Computed values

Calculations on La<sub>3</sub>LuHf<sub>4</sub>O<sub>14</sub> (R-3m, No. 166) with r²SCANh yield a magnetic moment of 0.0 μB per atom.